DFT results

Calculations on monoclinic ZrPt2S6 (C2/m, monoclinic) (uniaxial [010] strain of -1.5%, laterally clamped) with TASK yield a calculated band gap of 1.40 eV.

With HSEsol, we obtain for rhombohedral CoSc2O (R-3m, rhombohedral) (uniaxial strain ∥ [0001]: -3%) a calculated band gap of 0.00 eV.

Calculations on FeIr8 (I4/mmm) with PET-OMat-S (machine-learned potential) yield a bulk modulus of 258 GPa.

With MS-B86bl, we obtain for hexagonal Ti2PtAl3 (P63/mmc, hexagonal) a density of states within about 0.4 eV of the Fermi level of 0.619 states/eV per atom, a spin polarisation near the Fermi level of -13.99 % and a largest spin moment on one atom of 0.794 μB.

With OFR2, we obtain for antiperovskite Ca3SnO (+0.75% isotropic strain within the (110) plane) an energy relative to the unstrained cell of 0.655 meV/atom and a mean in-plane stress, positive in tension of 1.097 GPa.

Calculations on V8Au (I4/mmm) with PBEsol yield a density of states within about 0.2 eV of the Fermi level of 0.988 states/eV per atom.

Calculations on monoclinic Al3GaBP5 (Cm, monoclinic) (uniaxial strain ∥ [001]: -2%) with PBEsol yield an electron effective mass of 0.35 electron masses.

Calculations on cubic VCd12 (Im-3, cubic) with MACE-MPA-0 (machine-learned potential) yield a volume of 22.6 Å³ per atom.